HSE06 ΔSCF on r²SCAN+rVV10 geometries gives a C atom (bonded to 3 H and Si; one of 3 alike) of intact adsorbed SiMe3F on a-Al2O3 functionalized with OH at 7.2 groups/nm² (0.90 nm⁻² coverage) (remark: not checked against measurements; one small patch, and a learned potential made the glass; the surface is metastable, as it has a lower form) a core-level C 1s binding-energy shift (relative to C bonded to 3 H and Si in gaseous SiMe3F) of -0.16 eV.
HSE06 ΔSCF on r²SCAN+rVV10 geometries gives a C atom (in C6H17HfN2; bonded to 3 H and N; one of 2 alike) of the adsorbed product of the step O-Hf(NEtMe)3* → O-HfH(NEtMe)2* + MeN=CHMe (earlier: Hf(NEtMe)4 binds at O-H and loses NEtMe as HNEtMe) on hydroxylated monoclinic HfO2(-111), with 2.3 terminal OH and 2.3 bridging OH per nm² (coverage 0.76 per nm²) (remark: not checked against measurements; the product may have lower forms) a core-level C 1s binding-energy shift (relative to C bonded to 3 H and N in gaseous Hf(NEtMe)4) of -0.18 eV.
r²SCAN ΔSCF on r²SCAN+rVV10 geometries gives a C atom (in a molecule with no bond to the surface; bonded to 3 C) of intact adsorbed benzaldehyde on a-SiO2 functionalized with OH at 4.1 groups/nm² (0.69 nm⁻² coverage) (remark: not checked against measurements; one small patch, and a learned potential made the glass; the surface is metastable, as it has a lower form; at best metastable, as a reacted form is lower) a core-level C 1s binding-energy shift (relative to C bonded to 3 C in gaseous benzaldehyde) of -0.05 eV, an initial-state part of the C 1s shift (relative to C bonded to 3 C in gaseous benzaldehyde) of 0.64 eV and a final-state (screening) part of the C 1s shift (relative to C bonded to 3 C in gaseous benzaldehyde) of -0.69 eV.
r²SCAN ΔSCF on r²SCAN+rVV10 geometries gives a C atom (in C6H14NSi; bonded to H, N and 2 C; one of 2 alike) of reacted SiH3(NiPr2) (split into C6H14NSi (on Ru) and 3 × H (on Ru)) on clean Ru(0001) (0.99 nm⁻² coverage) (remark: not checked against measurements; other products may be lower; the hole is probably overscreened in this small cell; a charge-transfer final state, so the main line may lie higher) a core-level C 1s binding-energy shift (relative to C bonded to H, N and 2 C in gaseous SiH3(NiPr2), after adding the adsorbate-free surface's work function) of -0.45 eV and a final-state (screening) part of the C 1s shift (relative to C bonded to H, N and 2 C in gaseous SiH3(NiPr2), after adding the adsorbate-free surface's work function) of -1.50 eV.